DFT results

DFT-r2SCAN gives Sn4Zn3PdBa2 (P-4m2) a V_zz at the Ba nucleus of -2.76 ×10²¹ V/m², an asymmetry parameter η of the Ba EFG tensor of 0.25, a magnitude of e²qQ/h at the Ba site of 15.8 MHz, a highest-frequency Ba NQR line of 7.97 MHz, a V_zz at the Pd nucleus of -0.34 ×10²¹ V/m² and an asymmetry parameter η of the Pd EFG tensor of 0.00.

DFT-r2SCAN predicts that InCo2Sc3 (P4/mmm) has an optical absorption per unit volume of a small spherical particle in water between 400 and 700 nm of 12 μm²/μm³ and an optical absorption per unit volume of a small spherical particle in water between 700 and 1350 nm of 7.3 μm²/μm³.

DFT-r2SCAN predicts that AgCu3La4 (Pmm2) has a number of electrons in occupied 4d states per Ag atom of 9.7 and a barycentre of the filled part of the Ag 4d band referenced to the Fermi energy of -5.47 eV.

r2SCAN+U predicts that CoGe2F6 (C2/c) has a m*_DOS (electrons) of 13 m0, a N_C (300 K) of 1.2e+21 cm⁻³, an energy separation to the next conduction band of the same spin of 0.00 eV, an energy separation to the opposite-spin conduction band minimum of 0.73 eV, an effective mass of holes of 7.8 m0 and a m_h* (DOS) of 8.8 m0.

r2SCAN+U predicts that MnHoO3 (Pnma) has an opposite-spin valence band edge below the VBM of 1.72 eV and an opposite-spin conduction band edge above the CBM of 1.90 eV.

DFT-r2SCAN predicts that Ir4Ru4Fe (I4/mmm) has a CIE 1976 lightness of 89, an a* (CIELAB colour) of 0.00, a CIELAB b* of 2 and a CIELAB chroma of 2.

r2SCAN+rVV10 shifted to the HSE06 gap gives Cu2K4SbAs (Amm2) a real part of the refractive index for E ∥ a at 589 nm of 3.24, an index of refraction along b at a wavelength of 589 nm of 2.60 and a n (E ∥ c, λ = 589 nm) of 3.11.

DFT-r2SCAN gives AlIrFeTa (F-43m) a largest on-site spin moment (sphere-integrated) of 1.90 Bohr magnetons.

DFT-r2SCAN predicts that Al2CuIr2VTi2 (P-4m2) has a bare Drude plasma energy of 2.42 eV, a solar-weighted absorptance of an optically thick sample of 50 %, a visible transmittance T_vis at a film thickness of 10 nm of 20 % and a mean imaginary dielectric constant ε₂ due to interband transitions at wavelengths of 800 to 2500 nm of 19.

In the lab, FeBr3 (hexagonal, R-3) shows a formation enthalpy of -267 kJ/mol. r2SCAN+U+rVV10 gives FeBr3 (P1) a formation enthalpy of -0.57 eV per atom.

r2SCAN+U gives Li2CrP2O8 (Cc) a m_h* along b of 2.5 m0 and an a-axis hole mass m_h,a of 3.1 m0.

r2SCAN+rVV10 predicts that Bi2OS2 (P4/nmm) has a bulk modulus K of 72 GPa.

r2SCAN+rVV10 gives Tl3AsSe4 (Pnma) a m_h* along b of 0.43 m0, an a-axis hole mass m_h,a of 0.67 m0 and an effective mass of holes in the c direction of 1.5 m0.

r2SCAN+rVV10 gives AlKH4P4O14 (P-1) a bulk modulus K of 44 GPa.

DFT-r2SCAN gives RhTi6P2 (P-62m) a Bader volume averaged over Ti sites of 11.5 Å³, a Bader volume averaged over Rh sites of 24.1 Å³ and a Bader volume averaged over P sites of 22.0 Å³.

r2SCAN+U gives HfMn2F8 (C2/m) a formation enthalpy of -3.43 eV per atom.